Simulation summary

compound & symmetry & method & lowest optical phonon at the zone centre (negative if imaginary) [cm⁻¹] \\
\hline
intermetallic HfCrIr$_{6}$ & P4/mmm & MACE-MPA-0 (machine-learned potential) & 94.38 \\